First-principles data

| formula | space group | case | functional | remark | result |
|---|---|---|---|---|---|
| HfAl2O5 in the amorphous state | - | one triplet O2 molecule, at one cell's lowest site, centred 2.19 Å from the nearest atom of the undisturbed glass, closest contact O to O 2.51 Å, at rest | r2SCAN+rVV10 | a learned potential made the glass; the search can miss sites where the gas takes an electron or reacts | net charge of the molecule from Bader analysis -0.12 e; molecular spin population as a fraction of that of the isolated molecule 0.95; molecular bond distance d_mol 1.225 Å; maximum host-atom displacement 0.36 Å; strain energy stored in the glass 0.28 eV |
| •Si≡O_3 centre near the Si(001)/SiO2 interface (model 2) | - | 2.6 Å into the amorphous SiO2 from interface 1, total charge 0, reaction: Si-F + H2O → Si-OH + HF | HISS | one path at one site in one model; not checked against measurements | ΔE‡ (forward) 1.64 eV; back-reaction barrier, E_b,rev 0.92 eV; energy of the final state relative to the initial state 0.72 eV |
| adsorbed SiCl4 on the silicon-terminated (10-12) surface of TaSi2 already bearing 6.5 CH3 per square nanometer | - | 1.53 nm² cell | rev-vdW-DF2 | the surface itself rearranges | length of the longest Cl-Si bond within the adsorbed species 2.04 Å |
| In2O3(111) (bixbyite, clean surface) | - | F atom (bonded to 2 In of the surface; F-surface In 2.21 to 2.30 Å) of reacted NF3 (split into NO (with O from the slab, on O) and 3 × F (on In)), coverage 0.56 per nm² | PBEsol ΔSCF on r2SCAN+rVV10 geometries | its lab check passed, but had no case like this; other products may be lower | F 1s core-level binding energy (CLBE, from the surface's pre-adsorption vacuum level, aligned to one measured peak) 689.59 eV |
| OH,H-co-terminated Ge(100)-(2×1), one OH and one H per dimer, with same-side placement of every OH in the row | - | removal of one surface atom as GeH(g), 1.28 nm² cell | rev-vdW-DF2//r2SCAN+rVV10 | not checked against measurements; an upper bound | lowest-energy removal cost among the sites examined, any ligands taken off the surface 4.88 eV |
| molecular O2 interstitial defect in amorphous InZnO (In/Zn = 2/1) | - | at a site beside a void where it rests at charge 0 as a triplet O2 molecule, with O bonded to Zn at 2.45 Å, and O bonded to In at 2.59 Å, Fermi level at the conduction band minimum, against O2 gas | r²SCAN | a learned potential made the glass; not checked against measurements, and a related check on crystals missed; without dispersion; one site in one model; in a larger cell the conduction band may take its electrons | formation energy of the defect in the -2 charge state 1.15 eV |
| NiSi2 | Fm-3m | one N atom captured by the Si monovacancy, N next to 3 Si and 1 Ni, including the vacancy's formation, N taken from N2 gas, removed Si referred to the pure element | PBEsol on rescaled r2SCAN geometries | not checked against measurements | dissolution energy neglecting zero-point vibrations 1.96 eV; dissolution energy with r2SCAN zero-point correction 1.99 eV |
| Ta2C | P-3m1 | vacancy-mediated Cr diffusion, on Ta's site, paired with a vacancy of Ta | r²SCAN | - | Q_B(Cr, TS) from Bader charge analysis 0.63 e; m_Cr at the TS 1.65 μ_B; transition-state relaxation volume -4.2 Å³; nearest chromium-carbon distance at the transition state 2.03 Å; nearest chromium-tantalum distance at the transition state 2.49 Å |
| β-Ga2O3 | - | Pd_Ga, on the Ga site with 6 O neighbours at a mean 2.00 Å, net spin 0 μB at charge +1 and 1 μB at charge 0 | DD-r2SCAN | such values missed their lab check | Franck–Condon relaxation energy in charge state +1 after a vertical transition from charge state 0 1.28 eV; Huang–Rhys factor in charge state +1, starting from the geometry of charge state 0 23; effective phonon energy ħΩ in charge state +1, along the +1/0 configuration coordinate 51 meV; Franck–Condon relaxation energy in charge state 0 after a vertical transition from charge state +1 1.31 eV; Huang–Rhys factor in charge state 0, starting from the geometry of charge state +1 27; effective phonon energy ħΩ in charge state 0, along the +1/0 configuration coordinate 44 meV |
| ZrSiO4 | I41/amd | Ce on Si's site | DD-RSH-CAM | a charge may not be stable; not checked against measurements | E_ZPL (hole capture, initial charge -1) 5.52 eV; relaxation energy for hole capture in charge state -1 1.39 eV; ⟨ħω⟩ (h⁺ capture, initial q = -1) 83 meV; S (Huang–Rhys, lower bound) for h⁺ capture at q = -1 16.7; classical barrier for nonradiative hole capture in charge state -1 3.09 eV; PL peak position for radiative hole capture by the -1 charge state 4.14 eV |
| gaseous Cp | - | name: cyclopentadienyl radical | binary-encounter-Bethe (BEB) theory on G0W0 levels//ωB97X-D3(BJ) | not checked against measurements | k_ion (Maxwellian electrons, k_BT = 2 eV) 5e-16 m³/s; k_ion (Maxwellian electrons, k_BT = 3 eV) 3.3e-15 m³/s; k_ion (Maxwellian electrons, k_BT = 5 eV) 1.8e-14 m³/s; k_ion (Maxwellian electrons, k_BT = 10 eV) 8.8e-14 m³/s |
| HfZrO4 | Pc | nearest-neighbor Sc_Hf–V_O pair, on the O site with 2 Hf + 1 Zr neighbours at a mean 2.11 Å, net spin 1 μB at charge +2 and 0 μB at charge +1 | DD-r2SCAN | the host also self-traps holes; such values missed their lab check | optical ionization energy (vertical) for hole detrapping from charge +2 2.22 eV |
| a shorted capacitor of polar (Pca21) HfO2 (001) between W(110) electrodes | - | 8 cation planes thick, bcc W strained to fit the film, abrupt single-domain model, polarization counted from cubic fluorite, with 1/2 O added and 1/2 H added for each outermost cation at its top interface, polarized away from the top interface | PBEsol on r2SCAN+rVV10 geometries | not checked against measurements | Φ_n(top interface) − Φ_n(stoichiometric top interface) 0.14 eV |
| MoO2/Mo(111) | - | 1.2 nm² cell | rev-vdW-DF2 | - | work function at a coverage of 5.0 per nm² 4.99 eV; average net Bader charge on each adsorbate at 5.0 nm^-2 -1.05 e; work function at a coverage of 5.8 per nm² 5.51 eV; average net Bader charge on each adsorbate at 5.8 nm^-2 -0.79 e; work function at a coverage of 6.7 per nm² 5.56 eV; average net Bader charge on each adsorbate at 6.7 nm^-2 -0.69 e |
| MgZn7Se8 | F-43m | Mo_i, an ordered alloy | r²SCAN | - | Bader charge of the Mo atom in charge state +3 1.17 e; Bader charge of the Mo atom in charge state +2 0.92 e; Bader charge of the Mo atom in charge state +1 0.68 e; Bader charge of the Mo atom in charge state 0 0.39 e |
| low quartz SiO2(10-10) with 7.6 vicinal silanols per square nanometre | - | etch step (*O)3SiF + HF(g) + NH3(g) → (*O)2SiF2 + *OH + NH3(g) (HF breaking the Si-O back bond, with NH3 as the proton's relay), 1.31 nm² cell | HSE06-D3(BJ)//r2SCAN+rVV10 | the reference surface relaxed to a lower form | calculated electronic gap of the starting thin slab model, counting surface states 7.34 eV; highest occupied orbital energy of the initial slab on the absolute vacuum scale -9.11 eV; vacuum-aligned LUMO level of the starting slab -1.77 eV; calculated E_g (thin slab with surface states, after the step, any gaseous product desorbed) 7.25 eV; highest occupied energy level of the slab relative to vacuum after the reaction step and removal of any gaseous product -9.26 eV; position of the slab's lowest empty electronic level after the step and loss of any gaseous product (vacuum level set to zero) -2.01 eV |
| amorphous oxide with a metal composition of In:Ga:Zn = 5:1:6 | - | nearest metal to an H on metal at an O vacancy holding one H (charge +1) | LAK ΔSCF on r2SCAN geometries | not checked against measurements; a learned potential made the glass; without the cell's charged background, about 0.2 eV higher per unit of positive charge; some sites include a lasting rearrangement of the glass | mean In 3d core-level binding-energy shift over 7 In sites (relative to the In mean in the defect-free film) 0.16 eV; ΔE_B(In 3d) relative to the In average in the defect-free film (minimum of 7 In sites) -0.06 eV; In 3d core-level shift (CLS) from the mean In 3d BE of the defect-free film, maximum across the 7 sites that are In 0.36 eV; mean Zn 2p core-level binding-energy shift over 8 Zn sites (relative to the Zn mean in the defect-free film) 0.25 eV; ΔE_B(Zn 2p) relative to the Zn average in the defect-free film (minimum of 8 Zn sites) 0.06 eV; Zn 2p core-level shift (CLS) from the mean Zn 2p BE of the defect-free film, maximum across the 8 sites that are Zn 0.45 eV |
| outward O diffusion at the mixed Si/Ti-terminated (131) surface of C54-TiSi2 | - | axes a < b < c, the most weakly bound atom of an adsorbed layer of 5.4 O atoms/nm² (4 per cell), with the others left on the surface, from its most stable site up to 2.15 Å deep to that on the surface | r2SCAN+rVV10 + harmonic transition-state theory on rescaled rev-vdW-DF2 geometries and vibrations | not checked against measurements; metastable, as a structure with another adatom moved lies lower; a lower route may have been missed; the saddle leads to a state with another adatom moved | log10 of the rate coefficient in 1/s at 200 °C 11.6; log10 of the rate coefficient in 1/s at 300 °C 11.9; log10 of the rate coefficient in 1/s at 400 °C 12.0 |
| an N dangling bond (backed by three Ga) with S in place of the N near the interface of Al2O3 on GaN(0001) | - | 1.2 Å into the GaN from interface 2, the N face, (000-1), of GaN against Al2O3 | HSE | one site in one model | total spin magnetization in charge state 0 0.00 μ_B; shortest interatomic distance from the S atom to a bonded neighbour, Ga, charge state 0 2.264 Å; q_IAO(S), charge state 0 -0.20 e |
| N on O's site with added H near the interface of amorphous Al2O3 on amorphous InGaZn4O7 | - | 2.2 Å into the amorphous InGaZn4O7 from interface 1 | HSE | one site in one model; the passivant doesn't stay bonded at the defect; its depth differs with its charge; this method missed its lab check | a_iso (14N, atom with the most spin, q = +1) 26.1 MHz |
| MgO | - | nearest-neighbor F_O–V_Mg pair, charge +1, spin 1, about Cs symmetry, nucleus: O with 6 Mg at 2.08 to 2.14 Å, 5.11 Å from the atom with the most spin, mean of 2 alike | PBEsol on HSE06 geometries | HSE06, which gave the structure, may spread the hole too far | ¹⁷O isotropic hyperfine coupling constant -0.56 MHz; A_dip(¹⁷O) (A∥ = A_iso + 2A_dip) -2.75 MHz; oxygen-17 quadrupole coupling constant (QCC) -0.58 MHz; integrated spin magnetization in the atom's Voronoi volume 0.038 electrons |
| interstitial O near the interface of orthorhombic Hf0.5Zr0.5O2(100) on amorphous SiO2 | - | 0.8 Å into the amorphous SiO2 from interface 2, bonded to 1 O + 1 Si at charge +2, bonded to 1 Hf + 2 Si at charge -2 | TASK | one site in one model; a metastable level in HSE06; the same calculation in HSE06 missed its lab check | ε(0/-1) above the valence band of orthorhombic-phase Hf0.5Zr0.5O2 2.58 eV |
| amorphous WO3 with one added Ir atom | - | mean over cells' lowest sites | r²SCAN | not checked against measurements; a learned potential made the glass; charge or spin leaves the guest in some cells; an electronic state is unsure | (+2/+1) double donor level above the valence band 2.28 eV |
| p(2×2)-O/Ir(111) (0.25 ML, fcc hollow) | - | C atom (bonded to 2 H and 2 C; one of 2 alike) of intact adsorbed (1,3-cyclohexadiene)(methylcyclopentadienyl)iridium, coverage 0.98 per nm² | r2SCAN+rVV10 | partly dissociated, with a bond stretched by over 18%; a bond of the surface opens | shortest C–H bond length 1.09 Å; length of the longest carbon–hydrogen bond 1.10 Å; Δz above the uppermost heavy atom of the adsorbate-free surface 3.7 Å |